{"formula": "Ir3Pb", "sg": "Pm-3m", "xc": "MACE-MPA-0 (machine-learned potential)", "lowest optical phonon at the zone centre (negative if imaginary) [cm⁻¹]": 54.52}
{"formula": "AlGa2LuO6", "sg": "Cm", "xc": "MACE-MPA-0 (machine-learned potential)", "remark": "doubtful", "lowest optical phonon at the zone centre (negative if imaginary) [cm⁻¹]": 89.46}
{"formula": "NiTi2", "sg": "Fm-3m", "xc": "MACE-MPA-0 (machine-learned potential)", "lowest optical phonon at the zone centre (negative if imaginary) [cm⁻¹]": 173.0}
{"formula": "As2CaGa2", "sg": "R-3m", "xc": "r2SCAN", "lowest optical phonon at the zone centre (negative if imaginary) [cm⁻¹]": 75.78}
{"formula": "AlGa2P2Sb", "sg": "P3m1", "case": "on the lattice of Ga2AlAs2Sb", "xc": "MACE-MPA-0 (machine-learned potential)", "lowest optical phonon at the zone centre (negative if imaginary) [cm⁻¹]": 54.29}
{"formula": "GeSe (germanium selenide)", "case": "2D form, +0.75% biaxial strain in its plane", "xc": "PBE", "lowest optical phonon at the zone centre (negative if imaginary) [cm⁻¹]": 11.23}
{"formula": "CaGa2P2", "sg": "P6_3/mmc", "xc": "PET-OMAD-S (machine-learned potential)", "lowest optical phonon at the zone centre (negative if imaginary) [cm⁻¹]": 58.52}
{"formula": "Co2Fe3Pt", "sg": "P-3m1", "xc": "EAM (force field)", "lowest optical phonon at the zone centre (negative if imaginary) [cm⁻¹]": 120.8}